Calculated properties

Formula; Symmetry; Theory; Result
PdGa2Se4; C2/m, No. 12; r2SCAN+rVV10; average volume per atom 24.2 Å3/atom
Fe3TiN4; I-42m, No. 121; r²SCAN; "shear modulus G 61 GPa; Young's modulus 162 GPa"
Y3NiHfN5; P-1, No. 2; r²SCAN; enthalpy of formation -1.62 eV per atom
CuNiF8; C2/c, No. 15; r²SCAN; "density 4.07 g/cm³; E_compound − E_competing phases 76 meV per atom; cohesive energy per atom 2.94 eV per atom"
HgBeTe2(114) surface; I-42d, No. 122; r2SCAN+rVV10; surface energy σ 0.50 J m-2
CrTe; F-43m; r²SCAN; "density 4.90 g/cm³; E_compound − E_competing phases 191 meV per atom; cohesive energy per atom 3.09 eV per atom; total density of states (TDOS) at E_F 0.60 per eV per atom"
YCuS2(11-1) surface; P2_1/c, No. 14; r²SCAN; surface energy σ 0.58 J m-2
Y3Rh2Ge; Cmcm, No. 63; r²SCAN; enthalpy of formation -0.86 eV per atom